CsMn2P2 [I4/mmm] was studied in r²SCAN, where its lowest plasmon frequency equals 18.94 eV and its width of the hyperbolic frequency range equals 0.00 eV.
The 197Au Mössbauer resonance in Ba2Au4Ge5 [Fmmm] was studied in r²SCAN, where its nuclear quadrupole splitting of Au equals -1.60 mm/s, its principal component of the electric field gradient at the gold site equals -13.6 ×10²¹ V/m² and its Au quadrupolar asymmetry parameter ηQ equals 0.83.
F incorporated on the O sublattice (FO) in Ba2Nb2O7 [Cmc2_1] (Wyckoff site 4a, (x, y, z) = (0, 0.3, 0.21), atomic chemical potentials minimizing the defect formation energy) was studied in r²SCAN with HSE06 band edges (remark: further charges may be stable), where its defect formation energy of the 0 charge state for EF at the valence band edge equals 0.53 eV.
Ti6AuAl5 [P2/m] was studied in r²SCAN, where its principal component of the electric field gradient at the gold site equals -27.8 ×10²¹ V/m², its Au quadrupolar asymmetry parameter ηQ equals 0.02, its Au quadrupolar coupling constant CQ (absolute value) equals 368 MHz and its highest Au NQR frequency equals 184 MHz.
Within r²SCAN, MgTaRhIr [I-4m2] is found to have a Ta quadrupolar coupling constant CQ (absolute value) of 207 MHz, a highest Ta NQR frequency of 44.4 MHz, a principal component of the electric field gradient at the rhodium site of -0.13 ×10²¹ V/m², a principal component of the electric field gradient at the iridium site of 4.64 ×10²¹ V/m² and an Ir quadrupolar asymmetry parameter ηQ of 0.00.
Within HSE06 + spin-orbit coupling, TaPtS5 [Cmcm] is found to have a S_undoped(900 K) of 3 uV/K.
PbBAsO5 [P31] (at 300 K) was studied in r²SCAN, where its κ_lat (a axis) equals 0.74 W/(m·K), its phonon thermal conductivity along b equals 0.74 W/(m·K) and its κph ∥ c equals 2.5 W/(m·K).
Within r²SCAN, Y2ScZnC [P4/mmm] is found to have a N(EF) of 0.61 per eV per atom.
Mn3As [I4/mmm] was studied in r²SCAN, where its principal component of the electric field gradient at the arsenic site equals 7.29 ×10²¹ V/m², its As quadrupolar asymmetry parameter ηQ equals 0.00, its As quadrupolar coupling constant CQ (absolute value) equals 54.8 MHz and its highest As NQR frequency equals 27.4 MHz.
Within r²SCAN, MoPt2Zn [P4/mmm] is found to have a principal component of the electric field gradient at the molybdenum site of -1.36 ×10²¹ V/m², a Mo quadrupolar coupling constant CQ (absolute value) of 0.725 MHz, a highest Mo NQR frequency of 0.218 MHz, a principal component of the electric field gradient at the platinum site of 6.89 ×10²¹ V/m² and a Pt quadrupolar asymmetry parameter ηQ of 0.00.
Within r²SCAN, La6Ag3Au [P2_1/m] is found to have a principal component of the electric field gradient at the gold site of 14.2 ×10²¹ V/m², an Au quadrupolar asymmetry parameter ηQ of 0.91, an Au quadrupolar coupling constant CQ (absolute value) of 188 MHz and a highest Au NQR frequency of 106 MHz.
Within r²SCAN, MnRhTiS4 [Cm] is found to have a root mean square displacement (RMSD) of Ti along the crystallographic a axis at 298 K of 0.086 Å, a root-mean-square displacement of titanium atoms along b at 298 K of 0.087 Å, a root-mean-square displacement of titanium along the c axis at 298 K of 0.077 Å, a root mean square displacement (RMSD) of S along the crystallographic a axis at 298 K of 0.087 Å, a root-mean-square displacement of sulfur atoms along b at 298 K of 0.083 Å and a root-mean-square displacement of sulfur along the c axis at 298 K of 0.082 Å.